Computed values

[HSE06 ΔSCF on r2SCAN geometries] a-InGaZnO4 (low density, 4.75 g/cc), Ga atom (neighbours O at 1.82, 1.84 and 1.89 Å; H at 1.64 Å; nearest metal In at 3.16 Å; 1.64 Å from the defect) at an O vacancy holding two H (charge 0; as two H on metals; the missing O was bonded to 2 In and 1 Ga; nearest metals Ga at 1.7 Å, In at 2.0 Å, In at 2.4 Å, Ga at 3.3 Å and Zn at 3.8 Å) (remark: not checked against measurements; a learned potential made the glass): Ga 2p BE shift vs. mean Ga BE of the defect-free film = 0.30 eV
[transition-state theory on HSE06-D3(BJ)//r2SCAN+rVV10] α-cristobalite SiO2(101) with 4.9 single silanols per nm², reaction O-GaEt2* + H2O → O-GaEt(OH)* + C2H6 (co-reactant's ligand exchange; following O-H* + GaEt3 → O-GaEt2* + C2H6; the grafted Ga is bonded to one O and one OH of the surface), 1.63 nm² cell (remark: r2SCAN+rVV10 missed its lab check on barriers): base-10 logarithm of the rate constant (s⁻¹) at 400 °C, with the adsorbed state as the initial state = 3.5